Calculated properties

A substrate-free layer, 1.06 nm thick, parallel to the (100) plane of TiN (titanium(III) nitride) (space group Fm-3m, No. 225) (5 atomic layers, with 5.6 F atoms/nm² adsorbed in an ordered layer on the top face) was studied in PBEsol on rescaled r²SCAN geometries (remark: not checked against measurements), where its adsorption energy per F atom (against ½ F2, negative if bound, without zero-point energy) equals -3.98 eV. Within r2SCAN, a substrate-free layer, 1.14 nm thick, parallel to the (110) plane of Cu (copper) (space group Fm-3m, No. 225) (9 atomic layers, with 5.5 F atoms/nm² adsorbed in an ordered layer on the top face) (remark: not checked against measurements) is found to have an adsorption energy per F atom (against ½ F2, negative if bound, without zero-point energy) of -3.39 eV.